{"formula": "zinc-blende mercury selenide", "xc": "PBEsol", "lattice parameter a [angstrom]": 6.146, "calculated density [g/cc]": 7.998, "average distance from each atom to its closest neighbor [angstrom]": 2.661, "min. internuclear distance [angstrom]": 2.661, "observed": "a = 6.084 Å (cubic), density = 8.25 g/cm³ (300 K)"}
{"formula": "Al5P4As", "sg": "R3m", "case": "C substituting for P (site 1 of 4), 1 in 12", "xc": "PBE", "lattice parameter a [angstrom]": 3.878, "lattice parameter c [angstrom]": 47.60, "average of the 4 shortest interatomic distances from the doping site [angstrom]": 2.017, "per-atom volume change ΔV/V0 [%]": -3.541}
{"formula": "NaBi", "sg": "P4/mmm, No. 123", "xc": "PBEsol", "lattice parameter a [angstrom]": 3.389, "lattice parameter c [angstrom]": 4.840, "calculated density [g/cc]": 6.929, "average distance from each atom to its closest neighbor [angstrom]": 3.389, "min. internuclear distance [angstrom]": 3.389, "observed": "a = 3.47, c = 4.81 Å (NaBi type), density = 6.65 g/cm³ (X-ray)"}
{"formula": "SrGaGeH", "sg": "P3m1, No. 156", "case": "substitutional La impurity at the Sr site, site fraction 1/9", "xc": "PBEsol", "lattice parameter a [angstrom]": 4.231, "lattice parameter c [angstrom]": 4.790, "average of the 3 shortest interatomic distances from the doping site [angstrom]": 2.396, "per-atom volume change ΔV/V0 [%]": -1.065}
{"formula": "Sn4S5Se3", "sg": "R3m, No. 160", "case": "substitutional Nb impurity at the Sn site (next to 3 S and 3 Se), site fraction 1/8", "xc": "r2SCAN", "lattice parameter a [angstrom]": 7.496, "lattice parameter c [angstrom]": 18.43, "average of the 6 shortest interatomic distances from the doping site [angstrom]": 2.567, "per-atom volume change ΔV/V0 [%]": -0.513}
{"formula": "WMo", "sg": "Pmmm, No. 47", "xc": "PBEsol", "lattice parameter a [angstrom]": 3.142, "unit-cell parameter b [angstrom]": 4.447, "lattice parameter c [angstrom]": 8.897}
{"formula": "AgCu8N3", "sg": "Cmmm", "xc": "PBEsol", "lattice parameter a [angstrom]": 5.300, "unit-cell parameter b [angstrom]": 15.88, "lattice parameter c [angstrom]": 3.993}
{"formula": "Ge5Si7", "sg": "P3m1, No. 156", "xc": "PBE", "lattice parameter a [angstrom]": 3.954, "lattice parameter c [angstrom]": 19.34}